Calculated properties

Compound	Space group	Case	Method	Remark	Shortest Ar-Pd distance [Å]	Distance of Ar from the nearest ideal Pd site (a vacated one) [Å]
palladium	Fm-3m	Ar interstitial, lowest-energy site, kick-out configuration with Ar on the Pd site, Ar coordinated by 13 Pd, host Pd displaced from lattice sites	r²SCAN	run without spin, though r2SCAN would give the crystal moments	2.87	0.05